When Sb2TeSe2 (space group R-3m) is calculated with r²SCAN + SOC (remark: The undoped crystal's own electrons and holes change the coefficient by 10 μV/K or more up to 10¹⁹ per cm³ at 600 K and up to 10²⁰ at 900 K, and the second set's often at heavier doping and lower temperature too. Those values, of which some even have their sign reversed, hang on the gap, and on giving electrons and holes the same relaxation time. r2SCAN usually makes a gap too narrow. HSE06 gives these bands a gap of 0.50 eV), the intrinsic S<sub>aa</sub>(300 K) is -226 uV/K, the intrinsic S<sub>aa</sub>(600 K) is -100 uV/K, the intrinsic S<sub>aa</sub>(900 K) is -61 uV/K, the intrinsic S<sub>cc</sub>(300 K) is 200 uV/K, the intrinsic S<sub>cc</sub>(600 K) is 166 uV/K and the intrinsic S<sub>cc</sub>(900 K) is 116 uV/K.

When beta-CdP2 (space group P43212) is calculated with r²SCAN + SOC, the intrinsic S<sub>cc</sub>(900 K) is 263 uV/K.

When molybdenite (MoS<sub>2</sub>) (space group P6<sub>3</sub>/mmc) is calculated with HSE06 + SOC, the intrinsic Seebeck coefficient at 900 K is -49 uV/K.

We ran r²SCAN + SOC on Ca<sub>3</sub>SnTe<sub>4</sub> (space group P4/mmm) (remark: The undoped crystal's own electrons and holes change the coefficient by 10 μV/K or more up to 10¹⁸ per cm³ at 900 K, and the second set's often at heavier doping and lower temperature too. Those values hang on the gap, and on giving electrons and holes the same relaxation time. r2SCAN usually makes a gap too narrow. HSE06 gives these bands a gap of 0.86 eV) and found that its intrinsic Seebeck coefficient at 300 K is 156 uV/K.

We ran HSE06 + SOC on ordered Cd<sub>0.8</sub>Zn<sub>0.2</sub>O (space group R3m) and found that its intrinsic Seebeck coefficient at 600 K is -768 uV/K and its intrinsic Seebeck coefficient at 900 K is -508 uV/K.

When Se2S (space group P21) is calculated with HSE06 + SOC, the Seebeck coefficient S of the undoped material in its most conductive direction at 900 K is -378 uV/K and the thermoelectric power of the undoped crystal along its least conducting principal axis at 900 K is 374 uV/K.

When Ba<sub>2</sub>Si (space group Pnma) is calculated with r²SCAN + SOC (remark: The undoped crystal's own electrons and holes change the coefficient by 10 μV/K or more up to 10¹⁸ per cm³ at 300 K, up to 10¹⁹ at 600 K and up to 10²⁰ at 900 K, and the second set's often at heavier doping and lower temperature too. Those values, of which some even have their sign reversed, hang on the gap, and on giving electrons and holes the same relaxation time. r2SCAN usually makes a gap too narrow. HSE06 gives these bands a gap of 0.32 eV), the intrinsic Seebeck coefficient at 900 K is -31 uV/K.

We ran HSE06 + SOC on AgIn<sub>3</sub>As<sub>2</sub>S<sub>2</sub> (space group P-4m2) and found that its intrinsic S<sub>aa</sub>(600 K) is -426 uV/K, its intrinsic S<sub>aa</sub>(900 K) is -279 uV/K, its intrinsic S<sub>cc</sub>(600 K) is -490 uV/K and its intrinsic S<sub>cc</sub>(900 K) is -340 uV/K.

When Ge<sub>7</sub>Si<sub>25</sub> (space group P1) is calculated with r²SCAN + SOC (remark: The undoped crystal's own electrons and holes change the coefficient by 10 μV/K or more up to 10¹⁸ per cm³ at 600 K and up to 10¹⁹ at 900 K, and the second set's often at heavier doping and lower temperature too. Those values hang on the gap, and on giving electrons and holes the same relaxation time. r2SCAN usually makes a gap too narrow. HSE06 gives these bands a gap of 1.03 eV), the intrinsic Seebeck coefficient at 300 K is 0 uV/K, the intrinsic Seebeck coefficient at 600 K is 1 uV/K and the intrinsic Seebeck coefficient at 900 K is 14 uV/K.

When ZnSiP (space group C2/m) is calculated with HSE06 + SOC, the thermoelectric power of the undoped crystal along its least conducting principal axis at 300 K is -4 uV/K.

When LiLaGe<sub>2</sub> (space group Pnma) is calculated with r²SCAN + SOC (remark: The undoped crystal's own electrons and holes change the coefficient by 10 μV/K or more up to 10²¹ per cm³ at 300 K, up to 10²¹ at 600 K and up to 10²¹ at 900 K, and the second set's often at heavier doping and lower temperature too. Those values, of which some even have their sign reversed, hang on the overlap, and on giving electrons and holes the same relaxation time. r2SCAN can close a real gap. HSE06 gives these bands no gap), the intrinsic S<sub>cc</sub>(600 K) is 7 uV/K and the intrinsic S<sub>cc</sub>(900 K) is -1 uV/K.

When TaPtS<sub>5</sub> (space group Cmcm) is calculated with HSE06 + SOC, the intrinsic S<sub>aa</sub>(600 K) is -4 uV/K.

We ran HSE06 + SOC on YCu<sub>2</sub>ScO<sub>2</sub>Se<sub>2</sub> (space group P4mm) and found that its intrinsic S<sub>aa</sub>(900 K) is 590 uV/K and its intrinsic S<sub>cc</sub>(900 K) is -1061 uV/K.

When AgScSnS<sub>4</sub> (space group Imma) is calculated with r²SCAN + SOC (remark: The undoped crystal's own electrons and holes change the coefficient by 10 μV/K or more up to 10¹⁹ per cm³ at 600 K and up to 10²⁰ at 900 K, and the second set's often at heavier doping and lower temperature too. Those values, of which some even have their sign reversed, hang on the gap, and on giving electrons and holes the same relaxation time. r2SCAN usually makes a gap too narrow. HSE06 gives these bands a gap of 0.92 eV), the S<sub>b</sub> (undoped, 300 K) is 17 uV/K.

We ran r²SCAN + SOC on HfTe<sub>5</sub> (space group Cmcm) (remark: The undoped crystal's own electrons and holes change the coefficient by 10 μV/K or more up to 10¹⁹ per cm³ at 300 K, up to 10²⁰ at 600 K and up to 10²⁰ at 900 K, and the second set's often at heavier doping and lower temperature too. Those values, of which some even have their sign reversed, hang on the overlap, and on giving electrons and holes the same relaxation time. r2SCAN can close a real gap. HSE06 gives these bands a gap of 0.06 eV) and found that its intrinsic S<sub>aa</sub>(300 K) is -39 uV/K, its intrinsic S<sub>aa</sub>(600 K) is -18 uV/K and its intrinsic S<sub>aa</sub>(900 K) is 1 uV/K.

When ordered Sr<sub>3</sub>Sb<sub>0.5</sub>P<sub>1.5</sub> (space group P2<sub>1</sub>/m) is calculated with HSE06 + SOC, the Seebeck coefficient S of the undoped material in its most conductive direction at 600 K is 224 uV/K, the intrinsic S at T = 600 K along the principal axis with the second-largest σ is -1141 uV/K and the thermoelectric power of the undoped crystal along its least conducting principal axis at 600 K is -1131 uV/K.

We ran HSE06 + SOC on Ba<sub>5</sub>In<sub>4</sub>Te<sub>4</sub>S<sub>7</sub> (space group Imm2) and found that its intrinsic S<sub>aa</sub>(900 K) is -964 uV/K, its S<sub>b</sub> (undoped, 900 K) is -1154 uV/K and its intrinsic S<sub>cc</sub>(900 K) is 156 uV/K.

When AgNbTeO<sub>6</sub> (space group P-31c) is calculated with HSE06 + SOC, the intrinsic S<sub>aa</sub>(900 K) is -951 uV/K and the intrinsic S<sub>cc</sub>(900 K) is 999 uV/K.

When Ta2PdSe6 (space group C2/m) is calculated with r²SCAN + SOC (remark: The undoped crystal's own electrons and holes change the coefficient by 10 μV/K or more up to 10²⁰ per cm³ at 300 K, up to 10²⁰ at 600 K and up to 10²¹ at 900 K, and the second set's often at heavier doping and lower temperature too. Those values, of which some even have their sign reversed, hang on the overlap, and on giving electrons and holes the same relaxation time. r2SCAN can close a real gap), the thermoelectric power of the undoped crystal along its least conducting principal axis at 900 K is 6 uV/K.

We ran HSE06 + SOC on TeSe<sub>5</sub> (space group C2) and found that its intrinsic Seebeck coefficient at 600 K is -133 uV/K and its intrinsic Seebeck coefficient at 900 K is 32 uV/K.

We ran r²SCAN + SOC on CoSbS (space group Pbca) (remark: The undoped crystal's own electrons and holes change the coefficient by 10 μV/K or more up to 10¹⁹ per cm³ at 600 K and up to 10²⁰ at 900 K, and the second set's often at heavier doping and lower temperature too. Those values, of which some even have their sign reversed, hang on the gap, and on giving electrons and holes the same relaxation time. r2SCAN usually makes a gap too narrow) and found that its intrinsic Seebeck coefficient at 600 K is -10 uV/K and its intrinsic Seebeck coefficient at 900 K is -58 uV/K.

We ran HSE06 + SOC on BaAgAs (space group P6<sub>3</sub>/mmc) and found that its intrinsic Seebeck coefficient at 300 K is 55 uV/K.

We ran r²SCAN + SOC on RhSiTe (space group P2<sub>1</sub>/c) (remark: The undoped crystal's own electrons and holes change the coefficient by 10 μV/K or more up to 10¹⁸ per cm³ at 600 K and up to 10¹⁹ at 900 K, and the second set's often at heavier doping and lower temperature too. Those values hang on the gap, and on giving electrons and holes the same relaxation time. r2SCAN usually makes a gap too narrow. HSE06 gives these bands a gap of 0.95 eV) and found that its Seebeck coefficient S of the undoped material in its most conductive direction at 300 K is 366 uV/K.

We ran r²SCAN + SOC on tetragonal Ru<sub>2</sub>Si<sub>3</sub> (remark: The undoped crystal's own electrons and holes change the coefficient by 10 μV/K or more up to 10¹⁸ per cm³ at 600 K and up to 10¹⁹ at 900 K, and the second set's often at heavier doping and lower temperature too. Those values hang on the gap, and on giving electrons and holes the same relaxation time. HSE06 gives these bands a gap of 0.87 eV) and found that its intrinsic S<sub>aa</sub>(300 K) is 114 uV/K.